First-principles data

PBEsol run on orthorhombic SrMg2Cd6 (space group Immm) (remark: doubtful) finished: N(E) within ~0.2 eV of EF = 0.314 states/eV per atom
r²SCAN run on Pd5PbP (space group P4/mmm) finished: reflectance R at λ = 589 nm = 61.68 %, refractive index at a wavelength of 589 nm = 2.847, extinction coefficient κ (λ = 589 nm) = 3.862, extinction coefficient κ (λ = 193 nm) = 1.684
PBEsol run on orthorhombic PtCuNi2Al4 (space group Amm2) finished: formation enthalpy = -0.64 eV per atom
PBEsol run on rhombohedral Ca2MgRhO6 (space group R-3) finished: mean atomic volume = 11.3 Å³ per atom
HSE06+D3(BJ) run on triclinic In7BiO12 (space group P1), on the lattice of BiSb7O12 finished: calculated minimum direct band gap = 1.859 eV
r²SCAN run on orthorhombic BaPdAgBiSb (space group Pma2), at 1.5 GPa finished: unit cell dimension a = 6.842 angstrom, unit cell dimension b = 11.16 angstrom, c-axis lattice parameter = 6.856 angstrom, ρ = 8.659 g/cm3, average distance from each atom to its closest neighbor = 2.910 angstrom, smallest first-neighbour distance of palladium = 2.646 angstrom
r²SCAN run on hexagonal Mn6NiBi2 (space group P-62m), -3% biaxial strain in the (10-10) plane finished: N(E) within ~0.2 eV of EF = 0.281 states/eV per atom, maximum spin magnetic moment on a single atom = 4.131 Bohr magnetons, energy relative to the unstrained structure = 8.585 meV per atom, mean in-plane stress (negative in compression) = -2.386 GPa
LAK run on ScTe (space group P63/mmc), +2% biaxial strain in the (0001) plane finished: N(E) within ~0.2 eV of EF = 0.662 states/eV per atom, energy relative to the unstrained structure = 4.856 meV per atom, mean in-plane stress (negative in compression) = 1.597 GPa
HSE06 run on hexagonal TiZnAl (space group P63/mmc), +2% uniaxial strain along [1-100], other dimensions held finished: calculated Eg = 0.00 eV
rVV10 run on monoclinic C8H6Se2 (space group P21/c) (remark: doubtful) finished: electron effective mass = 2.28 m_e
HSE06 run on Al2BAs3 (space group Imm2), +0.75% shear strain between [001] and [100] finished: calculated Eg = 1.41 eV
PBEsol run on monoclinic HfZrB (space group P2/m), +0.8% biaxial strain in the (001) plane finished: N(E) within ~0.4 eV of EF = 0.616 states/eV per atom, energy relative to the unstrained structure = 1.847 meV per atom, mean in-plane stress (negative in compression) = 2.478 GPa
TM run on orthorhombic IrSn4 (space group Ccce), -3.6% biaxial strain in the (010) plane (remark: doubtful) finished: N(E) within ~0.2 eV of EF = 0.280 states/eV per atom
HISS run on C6Al2Cl10N2S4 (space group P-1), at 3 GPa finished: calculated Eg = 1.76 eV
rev-vdW-DF2 run on monoclinic V2S5 (space group P21/m) finished: calculated Eg = 0.00 eV
MACE-MPA-0 (machine-learned potential) run on Hf4Ru5Li (space group P4/mmm) finished: G_Hill = 79.74 GPa, polycrystalline Young's modulus (Hill) = 204.9 GPa, elastic stiffness c11 = 313.1 GPa, elastic stiffness c12 = 101.0 GPa, elastic stiffness c13 = 77.16 GPa, elastic stiffness c33 = 294.9 GPa